We ran DFT-r2SCAN on La4BC5 (Cmmm) and found that its theoretical density is 6.07 g/cm³, its cohesive energy of the solid is 6.34 eV atom⁻¹ and its DOS at E_F is 0.26 per eV per atom. We ran r2SCAN+rVV10 on antiperovskite Ca₃PN (#62) and found that its theoretical density is 2.66 g/cm³, its E_compound − E_competing phases is -114 meV per atom and its cohesive energy of the solid is 4.28 eV atom⁻¹. As measured, Pb3(PO4)2 (low-temperature monoclinic, C2/c) has a density of 7.38 g/cm³ (single crystal, directly measured density). When β-Pb3(PO4)2 (R-3m) is calculated with r2SCAN+rVV10, the theoretical density is 7.78 g/cm³, the E_compound − E_competing phases is 5 meV per atom and the cohesive energy of the solid is 5.12 eV atom⁻¹. We ran PBE+D3 on Ba2BiSbI2 (P-4m2) and found that its theoretical density is 6.40 g/cm³ and its DOS at E_F is 0.13 per eV per atom. When monoclinic HfZrSeS₅ (#6) is calculated with DFT-r2SCAN, the theoretical density is 4.80 g/cm³, the E_compound − E_competing phases is 21 meV per atom and the cohesive energy of the solid is 5.03 eV atom⁻¹. In experiments on LiN3 (monoclinic, C2/m), the density is 1.84 g/cm³. When tetragonal lithium azide (LiN₃) (#119) is calculated with DFT-r2SCAN, the theoretical density is 1.53 g/cm³, the E_compound − E_competing phases is 74 meV per atom and the cohesive energy of the solid is 4.13 eV atom⁻¹. We ran r2SCAN+rVV10 on Na2PtS2 (Cmc21) and found that its theoretical density is 5.16 g/cm³, its E_compound − E_competing phases is -23 meV per atom and its cohesive energy of the solid is 3.92 eV atom⁻¹. When PtSbSe (R3) is calculated with DFT-r2SCAN, the theoretical density is 10.08 g/cm³, the E_compound − E_competing phases is 31 meV per atom, the cohesive energy of the solid is 4.05 eV atom⁻¹ and the DOS at E_F is 0.52 per eV per atom. When cubic LaRhH₃ (#221) is calculated with DFT-PBE, the theoretical density is 7.42 g/cm³, the E_compound − E_competing phases is -103 meV per atom, the cohesive energy of the solid is 3.91 eV atom⁻¹ and the DOS at E_F is 0.34 per eV per atom. Experimentally, BiFeO3 (rhombohedral R3c) has a density of 8.33 g/cm³ (powder, X-ray density, XRD Rietveld). When monoclinic bismuth ferrite (BiFeO₃) (#9) is calculated with DFT-r2SCAN, the theoretical density is 7.70 g/cm³, the E_compound − E_competing phases is 5 meV per atom and the cohesive energy of the solid is 4.58 eV atom⁻¹. We ran r2SCAN+rVV10 on SrPb2Cl6 (P-62m) and found that its theoretical density is 5.28 g/cm³, its E_compound − E_competing phases is 11 meV per atom and its cohesive energy of the solid is 3.72 eV atom⁻¹. When tetragonal CsLiCdSe₂ (#119) is calculated with r2SCAN+rVV10, the theoretical density is 4.88 g/cm³, the E_compound − E_competing phases is -44 meV per atom and the cohesive energy of the solid is 3.08 eV atom⁻¹. When hexagonal TlPt₂S₃ (#186) is calculated with r2SCAN+rVV10, the theoretical density is 8.86 g/cm³, the E_compound − E_competing phases is -32 meV per atom and the cohesive energy of the solid is 4.49 eV atom⁻¹. We ran DFT-r2SCAN on OsP (Pnma) and found that its theoretical density is 13.06 g/cm³, its cohesive energy of the solid is 5.99 eV atom⁻¹ and its DOS at E_F is 0.133 per eV per atom. When orthorhombic RbTi₂O₂F₅ (#25) is calculated with DFT-r2SCAN, the theoretical density is 3.37 g/cm³, the E_compound − E_competing phases is 78 meV per atom and the cohesive energy of the solid is 5.46 eV atom⁻¹. We ran r2SCAN+D3 on orthorhombic antimony oxybromide (SbOBr) (#62) and found that its theoretical density is 4.85 g/cm³. When Li3YBi2Se2S4 (C2/m) is calculated with r2SCAN+D4, the theoretical density is 5.17 g/cm³ and the E_compound − E_competing phases is 7 meV per atom. We ran r2SCAN+rVV10 on tetragonal Cd₂PI (#122) and found that its theoretical density is 5.03 g/cm³, its E_compound − E_competing phases is 9 meV per atom and its cohesive energy of the solid is 2.26 eV atom⁻¹. When tetragonal Na₂PtBr₄ (#123) is calculated with rev-vdW-DF2, the theoretical density is 4.74 g/cm³ and the E_compound − E_competing phases is 78 meV per atom. When trigonal Hg₃NbF₆ (#162) is calculated with r2SCAN+rVV10, the theoretical density is 8.20 g/cm³, the cohesive energy of the solid is 3.77 eV atom⁻¹ and the DOS at E_F is 0.082 per eV per atom. We ran DFT-r2SCAN on Li2MgAl (F-43m) and found that its theoretical density is 1.48 g/cm³, its E_compound − E_competing phases is 26 meV per atom and its DOS at E_F is 0.29 per eV per atom. When Li3Cu2In5O10 (R3m) is calculated with DFT-r2SCAN, the theoretical density is 5.83 g/cm³, the E_compound − E_competing phases is 34 meV per atom and the cohesive energy of the solid is 4.32 eV atom⁻¹. We ran r2SCAN+rVV10 on orthorhombic Rb₂PdAs₂ (#63) and found that its theoretical density is 4.73 g/cm³, its E_compound − E_competing phases is -82 meV per atom and its cohesive energy of the solid is 3.06 eV atom⁻¹. We ran DFT-PBEsol on tetragonal BaNiBeP₂ (#119) and found that its theoretical density is 5.13 g/cm³ and its DOS at E_F is 0.55 per eV per atom. As measured, RbIO3 (R3m) has a density of 4.56 g/cm³. When orthorhombic rubidium iodate (RbIO₃) (#36) is calculated with DFT-r2SCAN, the theoretical density is 4.62 g/cm³, the E_compound − E_competing phases is -114 meV per atom and the cohesive energy of the solid is 3.11 eV atom⁻¹. We ran DFT-r2SCAN on PdTe5 (P2/m) and found that its theoretical density is 6.95 g/cm³, its E_compound − E_competing phases is 34 meV per atom, its cohesive energy of the solid is 2.71 eV atom⁻¹ and its DOS at E_F is 0.38 per eV per atom. In the lab, CdBr2 (R-3m) shows a density of 5.19 g/cm³ (298 K). When CdCl2-type cadmium bromide is calculated with r2SCAN+D4, the theoretical density is 5.14 g/cm³ and the E_compound − E_competing phases is -110 meV per atom. We ran DFT-r2SCAN on ZrAgAl (F-43m) and found that its theoretical density is 6.01 g/cm³, its E_compound − E_competing phases is 240 meV per atom and its cohesive energy of the solid is 4.18 eV atom⁻¹. We ran DFT-r2SCAN on LuBi2O4Cl (P4/mmm) and found that its theoretical density is 8.72 g/cm³, its E_compound − E_competing phases is -66 meV per atom and its cohesive energy of the solid is 4.87 eV atom⁻¹. When tetragonal HgMnS₂ (#115) is calculated with DFT-r2SCAN, the theoretical density is 5.63 g/cm³, the E_compound − E_competing phases is 23 meV per atom and the cohesive energy of the solid is 3.06 eV atom⁻¹. We ran DFT-r2SCAN on orthorhombic BaNiSn₂ (#63) and found that its theoretical density is 6.86 g/cm³, its E_compound − E_competing phases is 31 meV per atom, its cohesive energy of the solid is 3.82 eV atom⁻¹ and its DOS at E_F is 0.58 per eV per atom. We ran r2SCAN+rVV10 on rhombohedral K₃Ag₃As₂ (#166) and found that its theoretical density is 4.56 g/cm³, its E_compound − E_competing phases is -31 meV per atom and its cohesive energy of the solid is 2.72 eV atom⁻¹.